AuAg$_{5}$Te$_{8}$ (I$\bar{4}$), neutral Ag vacancy (VAg) (next to 4 Te), pure-element reservoirs, 28-atom supercell | TM (remark: doubtful: it includes the strain energy of another functional's geometry) | E$_{form}$: 0.19 eV
Ba2Au3Zn4Al (P-4m2), neutral Zn vacancy (site 2 of 3), 40-atom cell, from the pure elements | r2SCAN+SOC | E$_{form}$: 0.69 eV
Ti$_{8}$C$_{2}$N$_{3}$ (C2/m), neutral N vacancy (VN) (site 2 of 2), pure-element reservoirs, 26-atom supercell | LDA (remark: doubtful: it includes the strain energy of another functional's geometry) | E$_{form}$: 5.66 eV
IrPdSi (F$\bar{4}$3m), neutral interstitial H atom (H$_{\mathrm{i}}$), pure-element reservoirs, 48-atom supercell | MACE-MPA-0 (machine-learned potential) | E$_{form}$: 0.54 eV